Y<sub>3</sub>Ca<sub>2</sub>LiS<sub>6</sub> (C2/m) by r²SCAN → mean atomic volume 21.5 Å³/atom
HgZn4STe4 (Cm), neutral Zn vacancy (next to 1 S), 30-atom cell, from the pure elements by r²SCAN (remark: doubtful) → formation enthalpy 2.74 eV
Al<sub>3</sub>Cu<sub>7</sub>Ca<sub>2</sub> (P2/m), neutral aluminum-on-copper antisite (site 1 of 5), 24-atom supercell by r²SCAN-L → density of electronic states g(E) within roughly 0.4 eV on either side of the Fermi level 0.424 states/eV per atom
FeAsSe (P21/c), (110) surface, 11.8 Å film by GGA-PBEsol → largest atomic spin magnetic moment 0.701 μB
KAgReBr5Cl (P1) by r²SCAN → ρ 4.391 g/cc, average distance from each atom to its closest neighbor 2.581 angstrom, lattice parameter along the a axis 6.825 angstrom, unit-cell parameter b 6.953 angstrom, lattice parameter c 6.973 angstrom, average Cl nearest-neighbor distance 2.364 angstrom
InSc<sub>2</sub>Y<sub>3</sub>N<sub>6</sub> (Cm), carbon-on-nitrogen substitution (next to 2 In, 3 Sc and 1 Y), 1-in-12 replacement by GGA-PBEsol → substitution energy E<sub>sub</sub> 3.61 eV
BaSbAsO<sub>6</sub> (P312), neutral arsenic self-interstitial, 27-atom supercell by HSE → calculated largest energy gap near the Fermi level 3.339 eV, calculated gap between the highest occupied and lowest unoccupied levels 0.000 eV
Zn<sub>2</sub>Cu<sub>4</sub>Y<sub>3</sub> (C2/m), (110) surface, slab thickness = 3.9 Å by r²SCAN → calculated energy gap 0.00 eV
In3BiTe4 (Pmmn), Pb substituting for In (site 2 of 2), 1 in 12 by GGA-PBEsol → lattice parameter along the a axis 6.264 angstrom, unit-cell parameter b 12.55 angstrom, lattice parameter c 6.262 angstrom, average bond length at the dopant site (6 nearest neighbors) 3.179 angstrom, ΔV/V (per-atom volumes) 0.872 %
Sn<sub>9</sub>La<sub>2</sub>Mg (P4/mmm), lead-on-tin substitution (site 3 of 4), 1-in-18 replacement by r²SCAN+D3(BJ) → density of electronic states g(E) within roughly 0.4 eV on either side of the Fermi level 0.469 states/eV per atom
Ba<sub>4</sub>SSe<sub>3</sub> (R-3m) by HSE → mean atomic volume 35.6 Å³/atom
barium iridium trioxide (BaIrO<sub>3</sub>) (P6<sub>3</sub>mc), (10-10) surface, slab thickness = 4.9 Å by HSEsol → density of electronic states g(E) within roughly 0.2 eV on either side of the Fermi level 0.281 states/eV per atom
AlGaNSb (Cc) by DFT-LDA → calculated minimum direct energy gap 0.744 eV
SrNb6Sn6 (P6/mmm), neutral Sn vacancy (site 2 of 3), 26-atom cell, from the pure elements by r²SCAN → formation enthalpy 3.75 eV
VNb<sub>3</sub>O<sub>10</sub> (Pm) by HSE06+D3 → mean atomic volume 13.3 Å³/atom
AlMn<sub>4</sub>Hf (F-43m), neutral hafnium vacancy, 24-atom supercell, elemental reference states by PET-OMat-S (machine-learned potential) → formation enthalpy 4.17 eV
NbCrCN (R3m), (11-20) surface, slab thickness = 9.2 Å by HSE12s (remark: doubtful: it includes the strain energy of another functional's geometry) → surface energy 4.01 J m⁻²
MoTa<sub>3</sub> (P2<sub>1</sub>/m) by HSE → density of electronic states g(E) within roughly 0.2 eV on either side of the Fermi level 0.736 states/eV per atom
RhMoZrHf (F-43m), neutral rhodium-on-zirconium antisite, 32-atom supercell, elemental reference states by DFT-LDA (remark: doubtful: it includes the strain energy of another functional's geometry) → formation enthalpy 1.31 eV
Pd12Ag3Ge (P4/mmm) by TM → density of electronic states g(E) within roughly 0.4 eV on either side of the Fermi level 0.909 states/eV per atom
Ti3FeAl3Si2 (P31m), neutral Fe-on-Ti antisite, 27-atom cell by GGA-PBEsol (remark: doubtful) → total magnetization of the cell 1.367 μB
TlMnVCl6 (P312), (11-20) surface, 9.5 Å film by GGA-PBEsol → CBM depth below vacuum 5.26 eV
HgCu<sub>2</sub>GeS<sub>2</sub>Te<sub>2</sub> (Fmm2), zinc-on-copper substitution, 1-in-8 replacement by HSE03 → density of electronic states g(E) within roughly 0.4 eV on either side of the Fermi level 0.128 states/eV per atom
RuPtO4 (P21/c), neutral B interstitial, 24-atom cell, from the pure elements by AM05 (remark: doubtful: it includes the strain energy of another functional's geometry) → formation enthalpy -0.76 eV